DFT results

According to RPBE on r2SCAN geometries, dissolved Au in NbAl3 in I4/mmm (rich limits set by the pure elements or spontaneous vacancies, ignoring other compounds) (remark: the same calculation in r2SCAN missed its lab check) has an equilibrium activation energy of diffusion by Al vacancies, from its most stable site (Nb-rich) of 3.12 eV and an equilibrium activation energy of diffusion by Al vacancies, from its most stable site (Al-rich) of 3.75 eV.
According to DFT-r2SCAN, Ca dissolved in scandium trialuminide in Pm3̄m (element-rich limits at μ_i = μ_i(pure element) or where a vacancy formation energy reaches zero, other compounds neglected) (remark: this method missed its lab check) has an equilibrium activation energy of diffusion by Al vacancies, from its most stable site (Al-rich) of 5.12 eV and an equilibrium activation energy of diffusion by Al vacancies, from its most stable site (Sc-rich) of 1.86 eV.
At the RPBE on r2SCAN geometries level, Os dissolved in copper dialuminide in I4/mcm (element-rich limits at μ_i = μ_i(pure element) or where a vacancy formation energy reaches zero, other compounds neglected) (remark: the same calculation in r2SCAN missed its lab check) shows an equilibrium activation energy of diffusion by Al vacancies, from its most stable site (Cu-rich) of 2.83 eV and an equilibrium activation energy of diffusion by Al vacancies, from its most stable site (Al-rich) of 3.74 eV.
According to optB86b-vdW on r2SCAN geometries, Ru dissolved in gold dialuminide in Fm3̄m (element-rich limits at μ_i = μ_i(pure element) or where a vacancy formation energy reaches zero, other compounds neglected) (remark: the same calculation in r2SCAN missed its lab check; this route is in doubt) has an equilibrium activation energy of diffusion by Al vacancies, from its most stable site (Au-rich) of 3.11 eV and an equilibrium activation energy of diffusion by Al vacancies, from its most stable site (Al-rich) of 5.75 eV.
According to PBEsol on r2SCAN geometries, dissolved Re in Ni2Al3 in P-3m1 (rich limits set by the pure elements or spontaneous vacancies, ignoring other compounds) (remark: the same calculation in r2SCAN missed its lab check; this route is in doubt) has an equilibrium activation energy of diffusion by Al vacancies, from its most stable site (Ni-rich) of 3.15 eV and an equilibrium activation energy of diffusion by Al vacancies, from its most stable site (Al-rich) of 5.88 eV.
According to PBEsol on r2SCAN geometries, dissolved K in RuAl in Pm-3m (rich limits set by the pure elements or spontaneous vacancies, ignoring other compounds) (remark: the same calculation in r2SCAN missed its lab check; this route is in doubt) has an equilibrium activation energy of diffusion by Al vacancies, from its most stable site (Ru-rich) of 5.57 eV and an equilibrium activation energy of diffusion by Al vacancies, from its most stable site (Al-rich) of 9.33 eV.
According to optB86b-vdW on r2SCAN geometries, K dissolved in rhodium aluminide in Pm3̄m (element-rich limits at μ_i = μ_i(pure element) or where a vacancy formation energy reaches zero, other compounds neglected) (remark: the same calculation in r2SCAN missed its lab check; this route is in doubt) has an equilibrium activation energy of diffusion by Al vacancies, from its most stable site (Rh-rich) of 1.86 eV and an equilibrium activation energy of diffusion by Al vacancies, from its most stable site (Al-rich) of 3.65 eV.
At the DFT-r2SCAN level, Sb dissolved in nickel monoaluminide in Pm3̄m (element-rich limits at μ_i = μ_i(pure element) or where a vacancy formation energy reaches zero, other compounds neglected) (remark: this method missed its lab check; this route is in doubt) shows an equilibrium activation energy of diffusion by Al vacancies, from its most stable site (Ni-rich) of 2.64 eV and an equilibrium activation energy of diffusion by Al vacancies, from its most stable site (Al-rich) of 3.70 eV.